Simulation summary

crystal	system	method	⁷³Ge quadrupolar coupling constant [MHz]	nuclear quadrupole coupling asymmetry η	Voronoi atomic spin population ρ [electrons]	l = 0 projected spin population in the atom's PAW sphere [electrons]	integrated p spin density inside the atomic PAW sphere [electrons]	d-projected spin magnetization within the atom's PAW sphere [electrons]
argutite (germania)	point defect Cr_Ge, charge +1, spin 1/2, about D2h symmetry, nucleus: Ge with 6 O at 1.86 to 1.90 Å, 2.89 Å from the atom with the most spin, mean of 2 alike	HSE06	14.6	0.23	0.011	0.007	0.007	0.001